V₃Cr₃Ge₂ in R32 (+1.6% (0001) biaxial strain) was studied in GGA-PBEsol, where its average DOS within approximately ±0.2 eV of the Fermi level equals 0.505 states/eV per atom, its E_strain equals 7.972 meV per atom and its average in-plane stress (σxx + σyy)/2 (tensile > 0) equals 6.366 GPa.
Cu₃Li in Pm3̄m was studied in r2SCAN-L, where its average DOS within approximately ±0.2 eV of the Fermi level equals 0.324 states/eV per atom.
Within r²SCAN, Sr₂Pt₄AgAs₃ in P4̄m2 (remark: doubtful) is found to have an average DOS within approximately ±0.2 eV of the Fermi level of 0.419 states/eV per atom.
Mg₂RuCu in P4/mmm was studied in DFT-LDA, where its average DOS within approximately ±0.2 eV of the Fermi level equals 0.423 states/eV per atom and its Fermi velocity averaged over the Fermi surface equals 4.751 10⁵ m/s.